Computed values

Task: estimate the SevenNet-0 (machine-learned potential) result for Cr₄AlCuS₈ [F4̄3m] (-1% uniaxial strain along [111]).
Answer: energy relative to the unstrained cell 0.529 meV/atom and uniaxial stress, positive in tension -0.953 GPa

Q: What does optB86b-vdW give for cubic AlLaO₃ [Pm3̄m] (-2% biaxial strain in the (001) plane)?
A: The energy relative to the unstrained cell is 11.67 meV/atom and the mean in-plane stress, positive in tension is -8.653 GPa.

Q: What does PBE+D3(BJ) give for InTe [P6₃/mmc] (-3.6% biaxial strain in the (0001) plane, other dimensions held)?
A: The energy relative to the unstrained cell is 21.35 meV/atom and the mean in-plane stress, positive in tension is -2.818 GPa.

Q: What does SevenNet-l3i5 (machine-learned potential) give for W4Ag3 [Fmm2] (-1.5% uniaxial strain along [001])?
A: The energy relative to the unstrained cell is 2.634 meV/atom and the uniaxial stress, positive in tension is -3.287 GPa.

Q: What does SevenNet-l3i5 (machine-learned potential) give for Na₂K₂OI₂ [I4/mmm] (+1.8% shear strain between [100] and [001])?
A: The energy relative to the unstrained cell is 0.173 meV/atom and the shear stress is 0.097 GPa.

Task: estimate the GFN1-xTB (tight binding) result for Bi3Se4 [R-3m] (+0.8% uniaxial strain along [1-100]).
Answer: energy relative to the unstrained cell -9.857 meV/atom and uniaxial stress, positive in tension -1.804 GPa

Task: estimate the r2SCAN meta-GGA result for Pb3Cd2Se5 [C2/m] (+1% biaxial strain in the (001) plane).
Answer: energy relative to the unstrained cell 1.550 meV/atom and mean in-plane stress, positive in tension 1.016 GPa

Task: estimate the GFN1-xTB (tight binding) result for zinc-blende BeSe [F4̄3m] (-3.6% uniaxial strain along [111], other dimensions held).
Answer: energy relative to the unstrained cell 14.98 meV/atom and uniaxial stress, positive in tension -8.063 GPa

Task: estimate the DFT-LDA result for In₄TeSe₂S [Fmm2] (-4.5% biaxial strain in the (001) plane).
Answer: energy relative to the unstrained cell 28.17 meV/atom and mean in-plane stress, positive in tension -4.159 GPa

Q: What does GFN1-xTB (tight binding) give for AlGa₄As₅ [Cm] (-2% uniaxial strain along [010])?
A: The energy relative to the unstrained cell is 2.377 meV/atom and the uniaxial stress, positive in tension is -1.669 GPa.

Q: What does PET-OMAD-S (machine-learned potential) give for Rb2Mg8YLuSb8 [C2/m] (-2% biaxial strain in the (001) plane)?
A: The energy relative to the unstrained cell is 5.693 meV/atom and the mean in-plane stress, positive in tension is -1.585 GPa.

Task: estimate the PET-MAD-S 1.6 (machine-learned potential) result for SnCuNi₂ [Ama2] (+1.2% biaxial strain in the (001) plane).
Answer: energy relative to the unstrained cell 3.023 meV/atom and mean in-plane stress, positive in tension 3.106 GPa

Task: estimate the PET-OMat-S (machine-learned potential) result for SnWS₄ [Imma] (+1% uniaxial strain along [010]).
Answer: energy relative to the unstrained cell 0.340 meV/atom and uniaxial stress, positive in tension 0.413 GPa

Task: estimate the DFT (PBE) result for TeO₂ [P4₃2₁2] (+1.6% biaxial strain in the (001) plane).
Answer: energy relative to the unstrained cell 1.097 meV/atom and mean in-plane stress, positive in tension 0.949 GPa

Task: estimate the DFT (PBEsol) result for Ba2ZrTiO6 [P4/mmm] (-1% uniaxial strain along [001]).
Answer: energy relative to the unstrained cell 1.295 meV/atom and uniaxial stress, positive in tension -2.955 GPa

Task: estimate the PET-OMat-S (machine-learned potential) result for CoAgCaAs₂ [I4̄m2] (-0.75% biaxial strain in the (110) plane) (remark: not the ground state).
Answer: energy relative to the unstrained cell 0.564 meV/atom and mean in-plane stress, positive in tension -0.620 GPa

Task: estimate the RPBE result for rock-salt InN [Fm-3m] (+2.4% biaxial strain in the (001) plane).
Answer: energy relative to the unstrained cell 10.31 meV/atom and mean in-plane stress, positive in tension 4.682 GPa

Q: What does SevenNet-l3i5 (machine-learned potential) give for Sn₈CuAu [C222] (-3.6% biaxial strain in the (100) plane, other dimensions held)?
A: The energy relative to the unstrained cell is 24.67 meV/atom and the mean in-plane stress, positive in tension is -4.758 GPa.

Q: What does PET-MAD-S 1.6 (machine-learned potential) give for α-MgSO₄ (-2.25% uniaxial strain along [010], other dimensions held)?
A: The energy relative to the unstrained cell is 2.346 meV/atom and the uniaxial stress, positive in tension is -3.077 GPa.

Q: What does DFT (PBEsol) give for dolomite (MgCaC₂O₆) (-2.4% biaxial strain in the (0001) plane)?
A: The energy relative to the unstrained cell is 8.577 meV/atom and the mean in-plane stress, positive in tension is -5.208 GPa.

Task: estimate the DFT-LDA result for In₃P₂Sb [P3m1] (+2% biaxial strain in the (0001) plane, other dimensions held).
Answer: energy relative to the unstrained cell 9.530 meV/atom and mean in-plane stress, positive in tension 2.615 GPa

Task: estimate the PET-MAD-S 1.6 (machine-learned potential) result for AgMo₄ [Fmmm] (+1.5% uniaxial strain along [010]).
Answer: energy relative to the unstrained cell 2.203 meV/atom and uniaxial stress, positive in tension 2.987 GPa

Q: What does SevenNet-l3i5 (machine-learned potential) give for SnGeSiN₄ [Pm] (-1% biaxial strain in the (100) plane)?
A: The energy relative to the unstrained cell is 1.859 meV/atom and the mean in-plane stress, positive in tension is -2.229 GPa.

Q: What does PET-MAD-S 1.6 (machine-learned potential) give for NbCuKN₂ [P4̄m2] (+0.8% biaxial strain in the (100) plane)?
A: The energy relative to the unstrained cell is 0.223 meV/atom and the mean in-plane stress, positive in tension is 0.430 GPa.

Task: estimate the DFT (PBE) result for Al₇Cu₄Ni₂Co₂ [P3m1] (-3.6% biaxial strain in the (0001) plane) (remark: doubtful).
Answer: energy relative to the unstrained cell 34.17 meV/atom

Q: What does PET-OMat-S+D3(BJ) (machine-learned potential) give for tetragonal SnBaF₄ (+3% uniaxial strain along [110], other dimensions held)?
A: The energy relative to the unstrained cell is 2.887 meV/atom and the uniaxial stress, positive in tension is 1.712 GPa.

Q: What does DFT (PBEsol) give for SiGe [P3m1] (-0.8% biaxial strain in the (0001) plane)?
A: The energy relative to the unstrained cell is 1.760 meV/atom and the mean in-plane stress, positive in tension is -1.633 GPa.

Task: estimate the revPBE+D3(BJ)-ATM result for InScN₂ [P3m1] (-2% biaxial strain in the (0001) plane).
Answer: energy relative to the unstrained cell 8.075 meV/atom and mean in-plane stress, positive in tension -4.479 GPa

Q: What does GFN1-xTB (tight binding) give for Mo₃WS₆Se₂ [P3m1] (+3% biaxial strain in the (0001) plane) (remark: doubtful: it relaxed to a cell whose proportions differ from the given one's by over 8%)?
A: The energy relative to the unstrained cell is 17.92 meV/atom and the mean in-plane stress, positive in tension is 5.088 GPa.

Q: What does LDA+U give for Mn₃NiLi₂O₈ [R3̄m] (+1% biaxial strain in the (0001) plane, other dimensions held) (remark: not the ground state; doubtful: it includes the strain energy of another functional's geometry)?
A: The energy relative to the unstrained cell is 9.325 meV/atom.

Q: What does PET-OMAD-S (machine-learned potential) give for NbBiTe₄ [Imma] (+0.5% biaxial strain in the (010) plane)?
A: The energy relative to the unstrained cell is 0.050 meV/atom and the mean in-plane stress, positive in tension is 0.049 GPa.

Task: estimate the rigid-ion Morse (force field) result for tetragonal perovskite TiBaO₃ (+1.5% biaxial strain in the (100) plane, other dimensions held) (remark: doubtful).
Answer: energy relative to the unstrained cell 6.104 meV/atom and mean in-plane stress, positive in tension 4.886 GPa